DFT results

| compound | case | functional | remark | oxygen-17 quadrupolar coupling C_Q [MHz] |
|---|---|---|---|---|
| reduced-density amorphous InGaZnO4 (ρ = 4.75 g cm⁻³) | O atom (bonded to 1 Ga and 2 Zn; 3.87 Å from the defect) at interstitial H (charge -1; as H on metal; nearest metals Ga at 1.6 Å, Ga at 2.0 Å, Ga at 2.8 Å, Zn at 3.3 Å and In at 3.4 Å) | HSE06 on r²SCAN geometries | such values missed their lab check; a learned potential made the glass; usually not the lowest form at this charge | 5.39 |